At the r2SCAN meta-GGA level, an O atom (bonded to 2 In, 1 Ga and 1 Zn; 3.61 Å from the defect) at interstitial H (charge -1; as H on metal; nearest metals In at 1.7 Å, Ga at 1.9 Å, Zn at 2.9 Å, Ga at 3.0 Å and Ga at 3.2 Å) in amorphous oxide with a metal composition of In:Ga:Zn = 3:1:2 (remark: not checked against measurements; a learned potential made the glass; usually not the lowest form at this charge; without the cell's charged background, about 0.2 eV higher per unit of positive charge; with the core hole its sign may differ) shows an O 1s XPS binding energy shift (initial-state approximation) referenced to the mean of all O sites in the defect-free film of -0.20 eV and an O 1s binding energy shift in the initial-state approximation, relative to the same atom without the defect of -0.32 eV.
At the r2SCAN ΔSCF on r2SCAN+rVV10 geometries level, an N atom (in H6NSi2; bonded to 2 Si, and to Hf of the surface) of reacted trisilylamine (split into SiH3 (on O) and H6NSi2 (on Hf)) on bare monoclinic HfO2(-111) (coverage 0.76 per nm²) (remark: its lab check passed, but had no case like this; other products may be lower) shows a BE(N 1s) relative to E_vac of the surface prior to adsorption (single-line experimental calibration) of 401.91 eV.